DFT results

[DFT-PBE] monoclinic AlNbO4 (space group C2/m), (100) surface, 17.4 Å film (remark: doubtful: it includes the strain energy of another functional's geometry): surface energy = 1.36 J/m2
[DFT-PBE] beta-AlNaO₂(010) surface, t_film = 3.5 Å: surface energy = 1.34 J/m2
[revPBE] Nb2WVO8 (space group Cmm2), (010) surface, 6.8 Å film (remark: not the ground state; doubtful: it includes the strain energy of another functional's geometry): surface energy = 0.70 J/m2
[DFT-r2SCAN] tetragonal Al₃As₂P(100) surface (space group I-4m2, no. 119), t_film = 5.9 Å (remark: doubtful: it includes the strain energy of another functional's geometry): surface energy = 0.98 J/m2
[r2SCAN+SOC] orthorhombic tungsten molybdenum carbide (WMo₃C₄) (space group Imm2, no. 44), (100) surface, t_film = 7.2 Å (remark: doubtful: it includes the strain energy of another functional's geometry): surface energy = 3.69 J/m2
[DFT-PBE] orthorhombic TaW intermetallic (space group Cmmm, no. 65), (010) surface, t_film = 13.9 Å: surface energy = 2.74 J/m2
[DFT-PBE] orthorhombic titanium niobium silicide (TiNbSi₄) (space group F222, no. 22), (110) surface, t_film = 8.3 Å (remark: doubtful: it includes the strain energy of another functional's geometry): surface energy = 2.40 J/m2
[DFT-PBE] zinc-blende FeN(110) surface, t_film = 10.5 Å: surface energy = 1.45 J/m2
[DFT-PBE] tetragonal PtAl₂ intermetallic (space group I4/mcm, no. 140), (100) surface, t_film = 6.1 Å: surface energy = 1.40 J/m2
[WC] tetragonal Ti₂Ag intermetallic (space group I4/mmm, no. 139), (001) surface, t_film = 12.1 Å (remark: doubtful: it includes the strain energy of another functional's geometry): surface energy = 2.96 J/m2
[DFT-PBE] trigonal lanthanum yttrium oxide (LaYO₃) (space group P-3m1, no. 164), (11-20) surface, t_film = 5.7 Å (remark: doubtful: it includes the strain energy of another functional's geometry): surface energy = 1.24 J/m2
[PET-OMat-S (machine-learned potential)] orthorhombic platinum palladium nickel silicide (PtPd₃Ni₂Si₃) (space group Amm2, no. 38), (010) surface, t_film = 10.6 Å: surface energy = 1.75 J/m2